At the r2SCAN level, the (001) surface of SnNi3 [Pmmn] (film thickness 13.5 Å) shows a surface energy of 1.44 J/m².
At the r2SCAN+D3(BJ)-ATM level, the (110) surface of B2 ScZn [Pm-3m] (11.7 Å film) shows a surface energy of 1.62 J/m².
At the HSE06 level, the (010) surface of AgScF4 [P21/c] (film thickness 7.8 Å) (remark: doubtful: it includes the strain energy of another functional's geometry) shows a surface energy of 0.47 J/m².
At the PBEsol level, the (010) surface of SnGeSeTe [R3m] (film thickness 4.2 Å) shows a surface energy of 0.26 J/m².
At the vdW-DF2 level, the (0001) surface of Co2Fe5 [R-3m] (film thickness 11.3 Å) (remark: doubtful: it includes the strain energy of another functional's geometry) shows a surface energy of 2.33 J/m².
According to HSE06, the (110) surface of CdSiN2 [I-42d] (16.9 Å film) has a surface energy of 1.90 J/m².
According to PBEsol, the (11-20) surface of AlInCr4C2 [P-6m2] (film thickness 5.7 Å) has a surface energy of 2.51 J/m².
At the r2SCAN level, the (010) surface of Mo2WTa [Immm] (film thickness 11.2 Å) shows a surface energy of 3.13 J/m².